Simulation summary

We ran r2SCAN+rVV10 on an InGaSb$_2$(100) [zincblende (110)]/Rb$_2$O(100) junction and found that its work of separation is 0.32 J/m^2, its shortest interatomic distance across the interface is 3.67 Å and its interface dipole Δ is 2.73 eV.
We ran r2SCAN+rVV10 on Cr(110) deposited on Mo-terminated A15-type Mo$_3$Si(001) and found that its work of separation is 4.03 J/m^2, its W$_{ad}$ (capped at 2γ_metal) is 4.03 J/m^2, its equilibrium wetting angle θ$_{eq}$ is 73 degrees and its interfacial separation is 1.73 Å.